Computed values

La$_4$Ag$_2$InAl (space group R$\bar{3}$m) by r2SCAN meta-GGA → shortest La–Al bond length 3.27 angstrom, shortest La–Ag bond length 3.31 angstrom, shortest La–In bond length 3.38 angstrom
Y2Mg3UN6 (space group C2/m) by r2SCAN meta-GGA → splitting of the top two valence bands 0.04 eV
SrCaAg2Br6 (space group R3) by r2SCAN meta-GGA → r2SCAN band gap without spin-orbit coupling 2.68 eV
MnZrF$_6$ (space group C2/m) by r2SCAN+U+rVV10 → mean local plus induced spin moment per Mn atom 5 Bohr magnetons